Calculated properties

## ordered Hf0.5Zr0.5O2 (Pc), nearest-neighbor Sc_Hf–W_Hf pair, alloy in an ordered configuration
HSE06 results
pair binding energy ((Sc_Hf-W_Hf)^•• formed from Sc_Hf^× + W_Hf^••, positive if bound): 0.16 eV
pair binding energy ((Sc_Hf-W_Hf)^• formed from Sc_Hf′ + W_Hf^••, positive if bound): 0.42 eV
pair binding energy ((Sc_Hf-W_Hf)^× formed from Sc_Hf′ + W_Hf^•, positive if bound): 0.23 eV
pair binding energy ((Sc_Hf-W_Hf)′ formed from Sc_Hf′ + W_Hf^×, positive if bound): 0.03 eV
pair binding energy ((Sc_Hf-W_Hf)′′ formed from Sc_Hf′ + W_Hf′, positive if bound): -0.07 eV

## CdBeS2 (Pna21), Cd_i, in the growth limit that most favours this defect
r²SCAN with HSE06 band edges results
ΔE_f(q = +2) with the Fermi energy at the VBM: -0.74 eV
ΔE_f(q = +1) with the Fermi energy at the VBM: 1.74 eV
ΔE_f(q = 0) with the Fermi energy at the VBM: 4.44 eV
ΔE_f(q = -1) with the Fermi energy at the VBM: 7.53 eV
ΔE_f(q = -2) with the Fermi energy at the VBM: 10.89 eV

## HfMn6Ge6 (P6/mmm), dilute-limit Zr incorporation
r²SCAN results
remark: it replaces Hf
dissolution energy at saturation: -0.04 eV
volume change of the host lattice: 1.3 Å³ per solute atom

## CuPt-ordered GaAs0.5P0.5 (R3m), Va_P
HSE06 results
remark: further charges may be stable
charge-state transition level (1+/0) referenced to the VBM: 0.74 eV
charge-state transition level (1+/0) under the CBM: 1.11 eV
charge-state transition level (0/1-) referenced to the VBM: 0.80 eV
charge-state transition level (0/1-) under the CBM: 1.05 eV
charge-state transition level (1-/3-) referenced to the VBM: 1.17 eV
charge-state transition level (1-/3-) under the CBM: 0.68 eV